{"compound": "FeRh3Be16Al4", "space_group": "P-43m, #215", "method": "DFT-r2SCAN", "ΔEf [eV/atom]": -0.48}
{"compound": "TiV2C3", "space_group": "C2/m, #12", "method": "anisotropic Eliashberg theory in r2SCAN", "superconducting transition temperature from anisotropic Eliashberg theory with the r2SCAN functional [K]": 10.1}
{"compound": "IrV3O9", "space_group": "C2/c", "method": "r2SCAN+U+rVV10", "modulus of rigidity [GPa]": 25, "modulus of elasticity in tension [GPa]": 64}
{"compound": "HfTi4N5", "space_group": "I4/m, #87", "method": "DFT-r2SCAN", "volume [Å³/atom]": 10.0}